{"formula": "CoSnF6", "sg": "Fm-3m", "xc": "DFT-PBEsol", "ΔHf [eV atom⁻¹]": -2.13}
{"formula": "W3MoGeSi7", "sg": "Cm", "xc": "r²SCAN+rVV10", "remark": "doubtful: it includes the strain energy of another functional's geometry", "ΔHf [eV atom⁻¹]": -0.31}
{"formula": "PbSi5C6", "sg": "P3m1", "xc": "PET-MAD-S 1.6 (machine-learned potential)", "ΔHf [eV atom⁻¹]": 0.12}
{"formula": "Si2Mo2CN", "sg": "Cmmm", "xc": "rSCAN", "remark": "doubtful: it includes the strain energy of another functional's geometry", "ΔHf [eV atom⁻¹]": 0.50}
{"formula": "Ga3Al4P7", "sg": "R3m", "case": "R3m order with 14% unlike pairs", "xc": "MACE-MPA-0 (machine-learned potential)", "ΔHf [eV atom⁻¹]": -0.55}
{"formula": "NiZnInAs", "sg": "P3m1", "xc": "SevenNet-0 (machine-learned potential)", "ΔHf [eV atom⁻¹]": -0.17}
{"formula": "LiAu2SbI6", "sg": "P4/m", "xc": "MS2", "remark": "doubtful: it includes the strain energy of another functional's geometry", "ΔHf [eV atom⁻¹]": -0.03}
{"formula": "CoNiSiS4", "sg": "Cm", "xc": "MACE-MPA-0 (machine-learned potential)", "ΔHf [eV atom⁻¹]": -0.41}